Simulation summary

## Cd₅HgS₃SeTe₂ in Cm
PBEsol results
energy of mixing from Cd5HgS3Te3 and Cd5HgS3Se3 in the Cm structure: -4.326 meV/atom